Calculated properties

At the DFT-HSE06 level, a neutral vacant Ni site (Va(Ni)) in NbNi₂ (space group I4/mmm, no. 139) (27-atom cell, Ni-rich) (remark: doubtful: it includes the strain energy of another functional's geometry) shows a formation energy of 1.96 eV.
At the r²SCAN+SOC level, Ba₄Au₃Zn (space group Pmm2, no. 25) shows a density of states within about 0.4 eV of the Fermi level of 0.734 states/eV per atom.
According to rev-vdW-DF2, a V₃W₃N₄(110) slab (space group P4mm, no. 99) (8.2 Å film) has a density of states within about 0.2 eV of the Fermi level of 0.677 states/eV per atom.
According to optB88-vdW, Sn on the In site (Sn(In)) in Mg₂TiRh₄In (space group P4/mmm, no. 123) (1 in 4) has a density of states within about 0.4 eV of the Fermi level of 0.264 states/eV per atom.
According to MS2, a neutral N-on-C antisite (N(C)) (site 3 of 3) in Nb₆C₅N (space group P3̄1m, no. 162) (36-atom cell, from the pure elements) (remark: doubtful: it includes the strain energy of another functional's geometry) has a formation energy of -1.60 eV.
According to DFT-HSE06, RbLi2AcSb2 (space group C2/m) has a calculated band gap of 1.29 eV.
According to TPSS, ordered Hf₂Fe₂IrRhAl₀.₅In₁.₅ (space group Fmm2, no. 42) has a density of states within about 0.4 eV of the Fermi level of 0.335 states/eV per atom.
According to DFT-r2SCAN, Hg on the Zn site (Hg(Zn)) (site 4 of 4) in Ir₃Zn₇ (space group P1̄, no. 2) (1 in 21) has a density of states within about 0.4 eV of the Fermi level of 0.276 states/eV per atom.